DFT results

Formula; System; Method; Minimum Ag-Ru distance [Å]; Minimum Ag-Al distance [Å]; Bader charge of the Ag solute [e]; Change in grain boundary normal expansion with respect to the clean boundary [Å]
silver on the Al sublattice at the Σ3 (111)[1-10] symmetric tilt grain boundary in RuAl with the CsCl structure; 6.49 solutes per nm² of boundary; r²SCAN; 2.72; 3.17; -0.07; 0.18